Calculated properties

[r²SCAN] Au2MgSc (110) surface (Fm-3m), slab thickness = 14.0 Å: mean distance to the nearest neighbour = 2.829 Å, distance between the film's outermost nuclei = 11.77 Å, shortest distance between two atoms = 2.786 Å
[PBEsol] AuCu5, (10-10)-oriented film, thickness ≈ 12 Å, indexed as {11-20} in the underlying hexagonal cell, Ag substituted for the outermost Cu: mean distance to the nearest neighbour = 2.581 Å, height between the outermost atoms = 11.11 Å, distance from a replaced site to the nearest atom of the rest of the film = 2.698 Å
[PBEsol] Ag2GaGeSr (100) surface (I4mm), slab thickness = 4.5 Å: mean distance to the nearest neighbour = 2.669 Å, distance between the film's outermost nuclei = 2.945 Å, shortest distance between two atoms = 2.525 Å
[r²SCAN] Ti3WAl2C2 (P3m1), (11-20) surface, 7.5 Å film: mean distance to the nearest neighbour = 2.216 Å, distance between the film's outermost nuclei = 6.135 Å, shortest distance between two atoms = 1.993 Å